DFT results

| Compound | System | Theory | Remark | Result |
|---|---|---|---|---|
| wurtzite-structure AlN with 8.33% of its cation sites occupied by Y | biaxially strained (-3%) (0001) film, single Al44Y4N48 SQS, coherent polarization reversal through the layered hexagonal phase | r2SCAN+rVV10 | the band's highest image may be no saddle | VTS per cation 22.16 Å3; axial ratio c/a of the saddle-point configuration 1.766; computed band gap Eg (at the transition state) 2.88 eV |
| wz-AlN:Mg,Zr with 16.7% Mg and 16.7% Zr as percentages of all cation sites | film orientation (0001), 0% biaxial strain, single quasi-random Al32Mg8Zr8N48 supercell, lowest unconstrained path located for switching 48 formula units | r2SCAN+rVV10 | - | VTS per cation 23.09 Å3; axial ratio c/a of the saddle-point configuration 1.563; computed band gap Eg (at the transition state) 2.21 eV |
| polar orthorhombic Hf0.5Zr0.5O2 (space group 29) with cation-site Sc at 12.5% and compensating O vacancies on 3.12% of the O sublattice | film orientation (111), +2% biaxial strain, single quasi-random Hf14Zr14Sc4O62 supercell, lowest unconstrained path located for switching 32 formula units | r2SCAN+rVV10 | the polar phase is strongly distorted | VTS per cation 33.75 Å3; computed band gap Eg (at the transition state) 4.26 eV |
| polar orthorhombic Hf0.5Zr0.5O2 (space group 29) with cation-site Er at 6.25% and compensating O vacancies on 1.56% of the O sublattice | film orientation (111), biaxial strain +2%, one Hf15Zr15Er2O63 SQS, switching path: uniform, via Pbcm, oxygen through the cation planes | r2SCAN+rVV10 | 4f levels left out | VTS per cation 34.05 Å3; computed band gap Eg (at the transition state) 3.88 eV |
| wz-AlN:Li,P with 4.17% Li and 4.17% P as percentages of all cation sites | zero stress, single Al44Li2P2N48 SQS, homogeneous polarization switching via the nonpolar h-BN-like phase | r2SCAN+rVV10 | - | VTS per cation 19.40 Å3; axial ratio c/a of the saddle-point configuration 1.289; computed band gap Eg (at the transition state) 2.90 eV |
| Ti-doped t-Hf0.25Zr0.75O2 (P42/nmc, 6.25% Ti on cation sites) | σ = 0, single SQS configuration, Zr23Hf7Ti2O64 | r2SCAN+rVV10 | - | crystal volume per cation-sublattice site 33.35 Å3 |
| antipolar orthorhombic (Pbca) HfO2 with Gd on 6.25% of the cation sites and F on 3.12% of the anion sites | stress-free, one quasi-random Hf30Gd2O62F2 cell | r2SCAN+rVV10 | - | crystal volume per cation-sublattice site 33.38 Å3 |
| ZB ZnO containing 25% lithium and 25% boron (cation basis) | σ = 0, single SQS configuration, Zn24Li12B12O48 | r2SCAN+rVV10 | - | crystal volume per cation-sublattice site 19.84 Å3 |